Computed values

We ran r2SCAN+rVV10 with HSE06 band edges + a hydrogenic model with r2SCAN's band mass on lanthanum replacing lead (La_Pb) in B1 PbSe (remark: spin-orbit coupling matters here, and is left out; less sure for a partly filled d or f shell; this method missed its lab check) and found that its (+1/0) thermodynamic transition level above the valence band edge is 0.72 eV and its (+1/0) thermodynamic transition level below the conduction band edge is 0.00 eV.

We ran PBE0-D3(BJ) on r2SCAN+rVV10 geometries on one Cl2 molecule in amorphous TiSi2O6 (at one cell's bottleneck, in a ring of 4 Ti, 5 Si and 9 O atoms, centred 1.96 Å from the nearest atom of the undisturbed glass, closest contact Cl to O 2.65 Å) (remark: not checked against measurements; a learned potential made the glass; for the intact gas, which may also react with the glass) and found that its permeation barrier (highest point on the lowest-barrier path through the glass, relative to the free gas) is 1.89 eV and its activation energy for diffusion, from the most stable site to the top of the easiest path through the glass is 2.41 eV.

We ran HSE06 on r2SCAN+rVV10 geometries on a SnS-type single-layer SnGeSSe (top sublayer Ge + Se, bottom sublayer Sn + S) (nonpolar reference, at the polar phase's lattice) (remark: not checked against measurements) and found that its energy difference ΔE relative to the polar phase is 291.77 meV per 4-atom cell.

When palladium replacing magnesium (Pd_Mg) in MgO (neutral charge state, spin moment 2 μB, defect density 1×10²⁰ cm⁻³) is calculated with r2SCAN + T-matrix and Boltzmann transport (remark: this method missed its lab check; leaves out scattering by the defect's spin or reorientation), the drop in κ_lat at room temperature is 24 % and the additional thermal resistivity at room temperature is 5.9 m K/kW.